Q: What does r2SCAN+rVV10 give for non-crystalline (HfO₂)₀.₆₃₆(Ta₂O₅)₀.₁₅₆(SiO₂)₀.₂₀₈ (remark: a learned potential made the glass)?
A: The electronic dielectric constant is 3.84 and the static dielectric constant is 14.5.